Computed values

At the RPBE on rescaled r²SCAN geometries level, a suspended 0.55 nm diameter [110]-oriented nanowire of Au (Fm-3m) (periodic cell containing 4 atoms) (remark: this method missed its lab check on elements' work functions) shows a WF of 5.10 eV.

At the r²SCAN+rVV10 level, Cu(110) + 5.6 S/nm² (adsorbed on the bare surface) (0.72 nm² surface cell) (remark: this method missed its lab check on level shifts) shows a surface work function of 5.21 eV and a shift in work function (ΔΦ) caused by the surface modification of 0.66 eV.

At the rev-vdW-DF2 level, Ir(211) slab with a NH adsorbate layer (surface cell area 1.09 nm²) shows a work function of the adsorbate-covered surface at 14.6 per nm² of 3.51 eV, a Δq_Bader per adsorbate (mean, negative for electron gain) at 14.6 nm⁻² of -0.54 e, a work function of the adsorbate-covered surface at 16.4 per nm² of 3.16 eV and a Δq_Bader per adsorbate (mean, negative for electron gain) at 16.4 nm⁻² of -0.55 e.

At the rev-vdW-DF2 level, an adlayer of atomic Br on Al-terminated Al3Ti(110) (1.4 nm² cell) (remark: the surface itself rearranges; may be far too high, as forms that rebuild the surface were set aside) shows a work function of the adsorbate-covered surface at 8.6 per nm² of 5.38 eV, a Δq_Bader per adsorbate (mean, negative for electron gain) at 8.6 nm⁻² of -0.74 e, a work function of the adsorbate-covered surface at 10.0 per nm² of 5.61 eV and a Δq_Bader per adsorbate (mean, negative for electron gain) at 10.0 nm⁻² of -0.76 e.